DFT results

## Al4In2S2Se3Te, nanosheet
PBE results
remark: doubtful: it includes the strain energy of another functional's geometry
mixing enthalpy ΔH_mix with respect to In6TeSe3S2 and Al6TeSe3S2 in the same 2D structure: -15.84 meV/atom